Simulation summary

La4Sc2O (I4/mmm) by r2SCAN+D3(BJ)-ATM => ΔEf -0.62 eV per atom
Nb8Si (I4/mmm) by HSE => ΔEf -0.15 eV per atom